Calculated properties

ruthenium growth on Ru(0001) by thermal ALD with sequential pulses of Ru(COD)(CO)3, O3 and H2 (doses: 10 Pa for 2 s then 100 Pa for 10 s then 100 Pa for 10 s, with 5 s purges, cod: 1,5-cyclooctadiene) was studied in a mean-field microkinetic model on r²SCAN+rVV10//rev-vdW-DF2 (worse than guessing on published processes) (remark: this model missed its lab check; the model has no sink for the precursor's carbon, so any that stays limits growth), where its ALD window start temperature (temperature scan 50 to 400 °C) equals 325 °C.

thermal ALD of Ir on Ir(111) using IrCl3 and HCHO (doses: 10 Pa for 2 s then 100 Pa for 10 s, with 5 s purges) was studied in a mean-field microkinetic model on optB88-vdW//rev-vdW-DF2 (worse than guessing on published processes) (remark: this model missed its lab check), where its ALD window start temperature (temperature scan 50 to 400 °C) equals 100 °C and its ALD process window, max. temperature (50–400 °C scanned) equals 225 °C.

thermal ALD Rh on Rh(111), pulse sequence [RhCl(PF3)2]2 → O2 → H2 (doses: 10 Pa for 2 s then 100 Pa for 10 s then 100 Pa for 10 s, with 5 s purges) was studied in a mean-field microkinetic model on r²SCAN+rVV10//rev-vdW-DF2 (worse than guessing on published processes) (remark: this model missed its lab check; the slab's lower magnetic state isn't used; near this end, the cycles swing, perhaps falsely, and their mean is taken), where its ALD window start temperature (temperature scan 50 to 400 °C) equals 100 °C.

thermal ALD of Mo on Mo(110) from Mo(PhMe)2, then O2, then CH3OH (doses: 10 Pa for 2 s then 100 Pa for 10 s then 100 Pa for 10 s, with 5 s purges) was studied in a mean-field microkinetic model on rev-vdW-DF2 (worse than guessing on published processes) (remark: this model missed its lab check; the model has no sink for the precursor's carbon, so any that stays limits growth; saturation is unsure, as dense layers rebuild the surface; rests on which adsorbates are assumed to crowd each other; the precursor may go on decomposing, so the real window may end far lower; the film may be impure; near this end, the lack of growth may be false, as a ligand can't leave in the model), where its ALD window start temperature (temperature scan 50 to 400 °C) equals 200 °C.